First-principles data

Q: What does transition-state theory on HSE06-D3(BJ)//r²SCAN+rVV10 give for the reaction O-[C3H9Si]* + TiI4 → O-TiI3* + [C3H9Si]I at a full inhibitor layer of (dimethylamino)trimethylsilane (bound by SiMe3(NMe2) + H* → SiC3H9* + C2H7N; 2.8 per nm²), less one molecule per cell, on a-SiO2 with an OH site density of 4.1 sites/nm² (1.45 nm² cell, gas at 10 Pa) (remark: not checked against measurements; one patch of a glass that a learned potential made; the slab has a lower form; with estimated vibrations)?
A: The common logarithm of the net per-site reaction rate in s⁻¹ at 250 °C, competition from other reactions ignored is -13.4, the common logarithm of the net per-site reaction rate in s⁻¹ at 400 °C, competition from other reactions ignored is -10.6 and the common logarithm of the net per-site reaction rate in s⁻¹ at 550 °C, competition from other reactions ignored is -8.8.

Q: What does r²SCAN+rVV10 give for the reaction [C6H6N]* + TiI4 → I* + [C6H6N]TiI3* at a full inhibitor layer of aniline (bound by aniline → C6H6N* + ½ H2; 4.5 per nm²), less one molecule per cell, on pristine (100) surface of TiN (1.78 nm² cell) (remark: not checked against measurements)?
A: The transition-state energy relative to the separated reactants is 0.01 eV and the reaction barrier from the adsorbed state is 0.73 eV.